O vacancy with added F near the interface of SiO2 on the polar faces of 4H-SiC (model 3), 0.8 Å deep in amorphous SiO2 measured from interface 1, SiO2 on the (0001) Si face of 4H-SiC | HSE06 hybrid DFT (remark: one site in one model; the passivant doesn't stay bonded at the defect; this method missed its lab check) | A_iso(C-13) at the site of maximum spin density, q = 0 91.6 MHz